First-principles data

| crystal | space group | case | theory | result |
|---|---|---|---|---|
| Ra4In7AlTe16 | Pm | - | HSE06 | calculated band gap 1.93 eV |
| Bi2Cs4O5 | P-1 | (01-1) face | r2SCAN+rVV10 | surface energy 0.31 J/m² |
| Zr4ON3 | Cmmm | - | r2SCAN | volume 12.1 Å³ per atom |
| Bi2CuLa | P4/nmm | (101) face | r2SCAN+rVV10 | surface energy 0.84 J/m² |
| SnP4O11 | C2/m | - | r2SCAN+rVV10 | volume 14.1 Å³ per atom |
| Rh2FeO4 | I41/amd | - | r2SCAN+U | shear modulus 52 GPa; Young's modulus 143 GPa |
| Ir2CsSi2 | I4/mmm | (001) face | r2SCAN+rVV10 | surface energy 0.50 J/m² |
| WNaO3 | Pnma | - | r2SCAN | density 7.38 g/cm³; energy above competing phases -1 meV/atom; cohesive energy 5.80 eV/atom; states at Fermi level 0.21 per eV per atom |
| Bi2Be4Zr3 | P-3m1 | - | r2SCAN+rVV10 | density 7.31 g/cm³; energy above competing phases 229 meV/atom; cohesive energy 4.45 eV/atom; states at Fermi level 0.47 per eV per atom |
| Os2ThP2 | I4/mmm | - | r2SCAN+rVV10 | density 13.03 g/cm³; energy above competing phases 101 meV/atom; cohesive energy 6.94 eV/atom; states at Fermi level 0.39 per eV per atom |
| BaAg5Al7 | Imm2 | (101) surface | r2SCAN | adsorption energy of whole NH3 in r2SCAN -0.83 eV |
| CsBa3ON6F3 | C2/m | - | r2SCAN+rVV10 | net moment 0.00 μB per atom |
| Cu2NiTi | I4/mmm | - | r2SCAN with the RPA's correction | mean energy of a set of vacancies with the RPA's correction 1.34 eV |
| Zr2ScN3 | Immm | - | r2SCAN | bulk modulus 248 GPa |
| GaRh2As | Pmn21 | - | r2SCAN+rVV10 | net moment 0.00 μB per atom |
| Al9Ir3Sc2 | C2/c | (010) face | r2SCAN | work function 3.75 eV |
| Cu3La3As4 | I-43d | - | r2SCAN+rVV10 | density 7.28 g/cm³; energy above competing phases 95 meV/atom; cohesive energy 4.77 eV/atom |
| Ti13Nb3N16 | Pm-3m | - | r2SCAN | shear modulus 187 GPa; Young's modulus 464 GPa |
| NaCuSnTeSe | Pnma | (201) surface | r2SCAN | surface energy 0.22 J/m² |
| NbTaHf2Ba3O12 | R3m | - | HSE06 | calculated band gap 3.88 eV |
| Ir4LaCsGe2Si2 | P4/mmm | - | r2SCAN | bulk modulus 71 GPa |
| Co2Ge3SbO12 | P21 | - | r2SCAN+U | volume 9.4 Å³ per atom |
| Cd2HgTe2Se | Cmc21 | (110) face | r2SCAN+rVV10 | surface energy 0.29 J/m² |
| RbMnZnAs2 | Pnma | - | r2SCAN | net moment 0.00 μB per atom |
| ZrTh3Li8Te12 | C2 | - | r2SCAN | volume 29.1 Å³ per atom |
| Al4InP5 | Cmc21 | (310) face | r2SCAN | surface energy 0.88 J/m² |
| BiHf6Mg29N4 | P2/m | - | r2SCAN | net moment 0.00 μB per atom |
| MgS2Br4 | P21212 | - | r2SCAN+rVV10 | volume 30.8 Å³ per atom |
| IrRu2W | P4/mmm | - | r2SCAN | net moment 0.00 μB per atom |
| Mg4Te3S | Pmm2 | (010) surface | r2SCAN+rVV10 | surface energy 0.49 J/m² |
| Pb3As2S8 | R-3c | (01-12) surface | r2SCAN | ionization potential 5.88 eV |
| CrZn3CdON4 | P1 | - | HSE06 | calculated least direct gap 2.41 eV |